Computed values

formula, space group, case, method, result
LiY2RuO6, C2/m, at 10 GPa, WC, largest local spin magnetic moment μ_spin 1.831 μ_B
CsNaTa2O6, Amm2, -, PBEsol, density ρ 7.783 g/cm³; length of lattice vector a 8.004 Å; b lattice parameter 5.715 Å; lattice parameter c 5.726 Å; average distance from the Cs site to its 12 nearest neighbors 2.911 Å
Sr2MgTe3, P-3m1, P-3m1 order with 33% unlike pairs, PBEsol, average volume per atom 32 Å3/atom
CuAu-ordered CuAlS2, -, -, MS0, ΔHf -0.9 eV/atom